Ir-on-Al point defect in the 52.2° asymmetric (3 4̄ 0)//(2 1̄1 10) Σ75 grain boundary of IrAl (CsCl structure), 2.98 antisite defects per nm², lowest-energy structure found by r²SCAN (remark: not checked against measurements) → avg. segregation energy per anti-site atom (ref. substitutional site in bulk IrAl, negative = attractive) -1.97 eV